Simulation summary

* low-density amorphous InGaZnO4 (5.24 g/cm³), O atom (bonded to 2 In and 1 Ga; 2.65 Å from the defect) at an O vacancy holding one H (charge -1; as H on metal; the missing O was bonded to 1 In and 2 Zn; nearest metals Zn at 1.9 Å, In at 2.4 Å, Zn at 2.8 Å, Ga at 3.2 Å and Ga at 3.4 Å): r2SCAN meta-GGA (remark: not checked against measurements; a learned potential made the glass; metals trap two of the electrons, and in HSE06 such forms are almost never as stable as charge +1; without the cell's charged background, about 0.2 eV higher per unit of positive charge; with the core hole its sign may differ) initial-state O 1s binding energy relative to the average for oxygen in the defect-free film 0.23 eV, O 1s BE shift (initial state only, same atom, defective minus pristine) 0.36 eV